Calculated properties

Crystal & Symmetry & Case & Theory & Debye temperature Θ$_D$ from the average sound velocity [K] \\
\hline
Pd2CuSn & P4/mmm & - & r2SCAN & 292.0 \\
monoclinic diyttrium trisulfide (Y$_2$S$_3$) & No. 11 & at the lattice parameters of Bi$_2$S$_3$ & PBEsol & 257.6 \\
tetragonal Al1 Au1 Ge1 Se4 & No. 82 & - & PBEsol & 213.9 \\
orthorhombic Al2 La2 Mg1 Zn1 & No. 71 & - & r2SCAN & 253.5 \\